## Cs2MgInSb2 [Ibam]
r²SCAN+rVV10 results
quadrupole coupling size (Mg): 1.02 MHz
highest NQR line (Mg): 0.305 MHz
field gradient Vzz (In): -1.40 ×10²¹ V/m²
field gradient's asymmetry (In): 0.99
quadrupole coupling size (In): 26.1 MHz
highest NQR line (In): 3.98 MHz

## Li4Cr3(CO3)6 [P-1]
r²SCAN+U results
magnetisation: 0.38 T

## Ce2NbWN6 [P2_1/c]
DFT (r2SCAN) results
electrons per atom (filled shells, Ce 5d): 1.5
band centre from the Fermi level (filled shells, Ce 5d): -4.18 eV
electrons per atom (filled shells, Ce 4f): 1.0
band centre from the Fermi level (filled shells, Ce 4f): -1.94 eV
electrons per atom (filled shells, Nb 4d): 2.8
band centre from the Fermi level (filled shells, Nb 4d): -4.50 eV

## Zr2As [Pnma]
DFT (r2SCAN) results
formation energy: -1.04 eV per atom

## FrLiZnPo2 [I-4m2]
r²SCAN+rVV10 results
electron effective mass: 0.11 electron masses

## LaAg4ZnAl2 [R-3m]
DFT (r2SCAN) results
interband ε2 (0.5 eV): 78
interband ε2 (0.75 eV): 67
interband ε2 (1 eV): 43
interband ε2 (1.25 eV): 32
interband ε2 (1.5 eV): 18
interband ε2 (2 eV): 13

## Ti4Co2Ga5 [P2/m]
DFT (r2SCAN) results
plasma frequency: 2.64 eV
rms Fermi velocity: 3.28 ×10⁵ m/s
resistivity times mean free path: 24.6 ×10⁻¹⁶ Ω m²
lowest plasma frequency: 1.66 eV
highest plasma frequency: 3.57 eV
resistivity times mean free path along best axis: 14.5 ×10⁻¹⁶ Ω m²

## Rb2CoPu3O12 [R-3m]
DFT (r2SCAN) results
site moments (Co): -0.05 μB